Calculated properties

4H-SiC (P63mc), Cd on Si's site, 4H polytype, charge -1, spin 1/2, on the hexagonal site of Si, about C1 symmetry, nucleus: Si with 4 C at 1.84 to 1.89 Å, 1.84 Å from the atom with the most spin, mean of 2 alike
functional: r2SCAN on HSE06 geometries
Voronoi atomic spin population ρ: 0.001 electrons

isolated Co adatom at a close-packed step edge of Ni(100)
functional: r2SCAN+rVV10
remark: this method missed its lab check on metal adatoms
step-foot adsorption energy, E_ads = E(slab+atom) − E(slab) − E(atom): -4.545 eV

gas-phase ligand exchange Ru(Me-amd)2(CO)2 + BCl3 → Ru(Me-amd)Cl(CO)2 + BCl2N(C(CH3)(NCH3))(CH3), Me-amd: N,N'-dimethylacetamidinate
functional: ωB97M-V//ωB97X-D3(BJ) (ωB97X-V for some structures)
remark: not checked against measurements
298 K reaction enthalpy: -27.1 kJ/mol
reaction Gibbs free energy (T = 100 °C, p = 1 bar): -38.5 kJ/mol
reaction Gibbs free energy (T = 200 °C, p = 1 bar): -42.0 kJ/mol
reaction Gibbs free energy (T = 300 °C, p = 1 bar): -45.5 kJ/mol
reaction Gibbs free energy (T = 400 °C, p = 1 bar): -49.1 kJ/mol

wurtzite GaN, nearest-neighbor As_N–Mn_Ga pair, charge -1, spin 5/2, about C3v symmetry, nucleus: N with 4 Ga at 1.96 to 1.99 Å, 2.68 Å from the atom with the most spin
functional: HSE06
isotropic ¹⁴N hfcc: 5.09 MHz
nitrogen-14 anisotropic hyperfine parameter (A∥ − a)/2: 0.39 MHz
e²Qq/h (¹⁴N): 0.11 MHz
EFG asymmetry parameter η: 0.00
Voronoi atomic spin population ρ: 0.044 electrons
s-orbital spin population in the atom's PAW sphere: 0.008 electrons

reaction H2O* + O* → 2 OH* on Ni-terminated δ-Ni2Si(100) (axes b < a < c) precovered with 15.3 Si per nm², surface cell area 1.05 nm²
functional: harmonic transition-state theory on RPBE//rev-vdW-DF2
300 °C reverse rate constant per site at unit coverages, log10(k/s⁻¹): 9.3

single Na adatom on Si(100)-(2×1), with one OH and one H on each dimer, and every OH on the same side of the row
functional: transition-state theory on HSE06//r2SCAN+rVV10 with r2SCAN+rVV10's prefactor
remark: the same calculation in r2SCAN+rVV10 missed its lab check on barriers; may depend on the cell and k-mesh
hop frequency per pathway in the easiest direction at 25 °C: 490000 s⁻¹
hop frequency per pathway in the easiest direction at 100 °C: 1.2e+07 s⁻¹
hop frequency per pathway in the easiest direction at 250 °C: 4.4e+08 s⁻¹
hop frequency per pathway in the easiest direction at 400 °C: 3.3e+09 s⁻¹

AuAl2 (Fm-3m), Hf on Al's site
functional: r2SCAN
remark: not checked against measurements
Hf impurity formation energy, referenced to bulk Hf and bulk Al: 0.65 eV

InGaZnO4 (R3m) with S on 2.78% of the O sites (1.4×10²¹ cm⁻³), crystal with Ga and Zn in separate layers, periodic array of neutral dopants, site beside 1 Ga and 3 Zn, at the undoped r2SCAN lattice, site symmetry m, no spin-orbit coupling
functional: TASK on r2SCAN geometries
remark: not checked against measurements; another form is close in energy, and other methods may prefer it
host-band free-carrier density normalised to the dopant density: 0.00

m-HfO2, nearest-neighbor Si_Hf–Si_Hf pair, charge -1, spin 1/2, about C1 symmetry, nucleus: O with 1 Si at 1.68 Å and 2 Hf at 2.10 to 2.18 Å, 1.68 Å from the atom with the most spin
functional: r2SCAN on HSE06 geometries
remark: this charge is never the stable one; in a test radical the isotropic part was over 25% off the all-electron value
isotropic ¹⁷O hyperfine constant A_iso: -51.4 MHz
¹⁷O dipolar hyperfine coupling T (A∥ = a_iso + 2T): -9.52 MHz

Ta (Im-3m), isolated [100] nanowire with a diameter of 2.04 nm, made, 60 atoms per unit cell, T = 300 K, transport along the wire axis
functional: PBEsol on rescaled r2SCAN geometries
remark: not checked against measurements
ballistic electrical conductance for a chemical potential shift of -0.2 eV: 55.8 G₀
ballistic electrical conductance for a chemical potential shift of -0.1 eV: 53.8 G₀
ballistic electrical conductance for a chemical potential shift of +0.1 eV: 52.1 G₀
ballistic electrical conductance for a chemical potential shift of +0.2 eV: 51.2 G₀

hydroxylated α-Al2O3(0001), with 15.3 bridging OH per nm², C atom (in a molecule with no bond to the surface; bonded to H, C and 2 Co) of intact adsorbed dicobalt hexacarbonyl tert-butylacetylene, coverage 0.73 per nm²
functional: r2SCAN ΔSCF on r2SCAN+rVV10 geometries
remark: not checked against measurements
core-level C 1s binding-energy shift (relative to C bonded to H, C and 2 Co in gaseous CCTBA): -1.22 eV
initial-state part of the C 1s shift (relative to C bonded to H, C and 2 Co in gaseous CCTBA): -0.49 eV
final-state (screening) part of the C 1s shift (relative to C bonded to H, C and 2 Co in gaseous CCTBA): -0.73 eV

the reaction H2* → 2 H* on Si-terminated tetragonal WSi2(112) precovered with 9.6 N per nm², 1.24 nm² cell
functional: harmonic transition-state theory on r2SCAN+rVV10//rev-vdW-DF2
remark: the same calculation in rev-vdW-DF2 missed its lab check on clean surfaces' barriers; the layer has a lower arrangement that the search missed; the surface itself rearranges; counts from the reactant's rearranged layer; the top may be too high, as its layer is in a higher form than the reactant's; may include a further rebuilding of the surface
common logarithm of the reaction probability per surface collision from the gas phase at 300 °C, layer blocking not included: -11.5

amorphous As2Se3, reaction Se-Se + H2 → Se-H + H-Se of one molecule with one Se-Se bond, at one 2.37 Å bond picked for a low product, with the attacked Se bonded to 1 Se and 1 As, and the leaving Se to 1 Se and 1 As at an angle of 97° to the bond
functional: rev-vdW-DF2 on r2SCAN+rVV10 geometries
remark: the same calculation in r2SCAN+rVV10 missed its lab check on reaction energies; a learned potential made the glass
overall reaction energy from the free gas molecule and guest-free glass to the product (negative if downhill): 0.11 eV

gaseous SnH2(NH3), name: amminedihydridotin
functional: binary-encounter-Bethe (BEB) theory on G0W0 levels//ωB97X-D3(BJ)
remark: not checked against measurements
electron ionization (EI) cross-section peak energy: 53 eV

monoclinic ZrO2 (P2_1/c), nearest-neighbor Hf_Zr–Nb_Zr pair, charge state +1
functional: r2SCAN
Q_O (Bader, single atom at r = 4.2 Å from the defect centre): -1.36 e

argutite (GeO2), Y_Ge center, charge 0, spin 1/2, about Cs symmetry, nucleus: Ge with 6 O at 1.87 to 1.92 Å, 3.22 Å from the atom with the most spin
functional: r2SCAN on HSE06 geometries
nuclear quadrupole coupling constant CQ of ⁷³Ge: 18.0 MHz
Voronoi atomic spin population ρ: -0.002 electrons